formula; space group; system; functional; remark; result
pristine platinum (111) substrate; -; "C atom (bonded to O and Mo; one of 3 alike) of intact adsorbed Mo(CO)6, adsorbed at an areal density of 0.94/nm²"; r2SCAN+rVV10; at best metastable, as a reacted form is lower; "bond length d(C-O) 1.14 Å; bond length d(C-Mo) 2.00 Å; Δz above the uppermost heavy atom of the adsorbate-free surface 3.8 Å"
CoSi2(111) without adsorbates, its outer trilayer consisting of one Co plane between two Si planes; -; "C atom (bonded to O and Co; one of 7 alike) of intact adsorbed Co2(CO)8, adsorbed at an areal density of 0.91/nm²"; r2SCAN+rVV10; at best metastable, as a reacted form is lower; "bond length d(C-O) 1.14 Å; bond length d(C-Co) 1.80 Å; Δz above the uppermost heavy atom of the adsorbate-free surface 2.8 Å"
monoclinic ZrO2; P21/c; C on O's site next to La on Zr's site, charge -1, at a 4-fold site of O, C1 symmetry; RPBE at r2SCAN's lattice; -; bond length r(C–O) in the defect centre 1.538 Å
4H-SiC; P63mc; carbon–oxygen defect pair (C_i–O_i), 4H structure, charge state -2, defect point group C1; DFT (r2SCAN); -; "bond length r(C–O) in the defect centre 1.431 Å; net integrated spin magnetization 0 Bohr magnetons"